Compound; Symmetry; Case; Theory; Remark; Result
InAlCO; P3m1; -; LAK; -; theoretical band gap 0.00 eV
Tm2Cr15Co2; R-3m; -; GGA-PBE; -; heat of formation 0.23 eV per atom
WN2; P-6m2; -1% [1-100] uniaxial strain; GGA-PBE; -; ε(0) 13.9
Ru3Ir2Co; P-3m1; -1.5% [0001] uniaxial strain; PET-OMat-S (machine-learned potential); -; V/N 13.5 Å³/atom
TaNbRu5Co; Immm; -1.5% [100] uniaxial strain; GGA-PBE; -; "density of states within about 0.2 eV of the Fermi energy 1.137 states/eV per atom; total energy per atom referenced to zero strain 3.484 meV per atom; uniaxial stress (tension positive) -5.229 GPa"
In2GaAlSb4; R3m; -; DFT-LDA; -; lowest zone-center optical phonon frequency (negative if imaginary) 29.91 cm^-1
LaCu2InO4; C2/m; +1% (001) biaxial strain; SevenNet-0 (machine-learned potential); without LO-TO splitting; top zone-centre optical mode 638 cm^-1
ScAlN2; P4/mmm; -; PBEsol0; -; theoretical band gap 2.50 eV
ordered Ta0.6Nb0.4N; Amm2; -1% (001) biaxial strain; GGA-PBEsol; -; "density of states within about 0.2 eV of the Fermi energy 0.067 states/eV per atom; total energy per atom referenced to zero strain 5.402 meV per atom; mean in-plane normal stress in the tension-positive convention -8.160 GPa"
ordered Ta0.5Nb0.5O2; P2_1/c; -; SevenNet-l3i5 (machine-learned potential); -; bulk elastic modulus 230 GPa
ordered Mg0.75Zn0.25O; Cmmm; -1% (001) biaxial strain; GGA-PBEsol; without LO-TO splitting; top zone-centre optical mode 568 cm^-1
ordered Sn0.25Ge0.625Si0.125; P3m1; -0.8% (0001) biaxial strain; SevenNet-l3i5 (machine-learned potential); -; V/N 26.0 Å³/atom
In5Sn; R32; -; DFT-LDA; without LO-TO splitting; top zone-centre optical mode 119 cm^-1
A15 V3Si; Pm-3n; -; GGA-PBEsol; -; lowest zone-center optical phonon frequency (negative if imaginary) 95.71 cm^-1
ordered W0.5Mo0.5; Ama2; +2.4% (010) biaxial strain; EAM (force field); -; "total energy per atom referenced to zero strain 26.27 meV per atom; mean in-plane normal stress in the tension-positive convention 10.46 GPa"
Si6Ge3CSn2; Cm; -1.5% (001) biaxial strain; GGA-PBE; -; V/N 21.1 Å³/atom
Ba2SrTi3O9; Pmm2; uniaxially strained by +2% along [010], zero transverse strain; MACE-MPA-0 (machine-learned potential); without LO-TO splitting; top zone-centre optical mode 699 cm^-1
La2ScAlSe6; P4/mmm; -; SevenNet-l3i5+D3(BJ) (machine-learned potential); -; lowest zone-center optical phonon frequency (negative if imaginary) -84.50 cm^-1
beta-GaAlO3; C2/m; +3% uniaxial strain along [010], other dimensions held; GGA-PBEsol; -; electron band mass 0.29 m_0
Co2Cu; I4/mcm; -; PET-OMat-S (machine-learned potential); without LO-TO splitting; top zone-centre optical mode 398 cm^-1
CrNbTe4; P2/m; in the unit cell of CrVTe4; rev-vdW-DF2; -; "nearest-neighbor distance averaged over all atoms 2.718 angstrom; average of the 6 shortest interatomic distances from the Nb site 2.789 angstrom"
Hf2ZrSSe5; P3m1; -; vdW-DF-C09; -; heat of formation -1.47 eV per atom
K2Na3Ag3Se4; Cm; -; MACE-MPA-0 (machine-learned potential); -; heat of formation -0.76 eV per atom
ordered Ga0.5Al0.5N; P3m1; -1% [0001] uniaxial strain; GW (G₀W₀@PBE); -; theoretical lowest direct bandgap 4.259 eV